At the PBEsol level, a neutral W vacancy (site 2 of 2) in W3MoSi8 [P2/m] (24-atom cell, from the pure elements) shows a formation energy E_f of 3.26 eV.
According to SevenNet-l3i5 (machine-learned potential), neutral antisite Pd on the Zn sublattice (PdZn) in tetragonal ZnPdTi2 [P4/mmm] (referenced to the elemental phases, 32 atoms per supercell, biaxial ε_∥ = +2% in (001)) has a formation energy E_f of -0.58 eV.
At the SevenNet-l3i5 (machine-learned potential) level, a neutral C self-interstitial (C_i) in diamond (carbon) (54-atom supercell, referenced to the pure elements) shows a formation energy E_f of 8.93 eV.
At the MACE-MPA-0 (machine-learned potential) level, a neutral C interstitial in Ge3C [P63mc] (32-atom cell, Ge-rich) shows a formation energy E_f of -0.09 eV.
At the MACE-MPA-0 (machine-learned potential) level, a neutral Ge monovacancy (VGe) in a sheet of SnGeC2 (32-atom supercell, referenced to the pure elements) shows a formation energy E_f of 5.60 eV.
According to r2SCAN, a neutral Sb monovacancy (VSb) (site 3 of 5) in monoclinic AlGa4Sb5 [Cm] (30-atom supercell, referenced to the pure elements) (remark: doubtful: it includes the strain energy of another functional's geometry) has a formation energy E_f of 3.34 eV.
According to PBEsol, a neutral Al monovacancy (VAl) in D0c AlPt3 (Pt-rich limit, 32-atom supercell) has a formation energy E_f of 1.22 eV.
At the SevenNet-l3i5 (machine-learned potential) level, neutral antisite Ni on the Al sublattice (NiAl) (next to 6 Al and 4 Ni) in tetragonal Al10Ni3Rh2 [P4/mmm] (30-atom supercell, referenced to the pure elements) shows a formation energy E_f of 0.34 eV.
At the PET-OMat-S (machine-learned potential) level, a neutral S monovacancy (VS) (site 4 of 6) in trigonal HgCd2S3 [P3m1] (36-atom supercell, referenced to the pure elements) shows a formation energy E_f of 1.94 eV.
At the LDA level, a neutral N monovacancy (VN) (next to 1 In and 5 Sc) in monoclinic InSc3YN5 [Cm] (30-atom supercell, referenced to the pure elements) shows a formation energy E_f of 3.32 eV.
According to PBEsol, a neutral As monovacancy (VAs) in trigonal In3AsSb2 [P3m1] (24-atom supercell, referenced to the pure elements) has a formation energy E_f of 1.97 eV.
At the SevenNet-0 (machine-learned potential) level, a neutral interstitial Cu atom (Cu_i) in trigonal AlInN2 [P3m1] (36-atom supercell, referenced to the pure elements) shows a formation energy E_f of 3.16 eV.
According to r2SCAN, a neutral C monovacancy (VC) in orthorhombic CSi7 [Amm2] (C-rich limit, 32-atom supercell) (remark: doubtful: it includes the strain energy of another functional's geometry) has a formation energy E_f of 1.42 eV.
At the MACE-MPA-0+D3(BJ) (machine-learned potential) level, a neutral interstitial Li atom (Li_i) in cubic antiperovskite Na3OCl (35-atom supercell, referenced to the pure elements) shows a formation energy E_f of 1.56 eV.
At the MACE-MPA-0 (machine-learned potential) level, a neutral Sb monovacancy (VSb) (8-fold site) in tetragonal GaHf2Sb3 [P-4m2] (24-atom supercell, referenced to the pure elements) shows a formation energy E_f of 1.91 eV.
At the LAK level, a neutral Al vacancy (site 1 of 2) in dhcp Al [P63/mmc] (36-atom cell, from the pure elements) (remark: doubtful: it includes the strain energy of another functional's geometry) shows a formation energy E_f of 0.89 eV.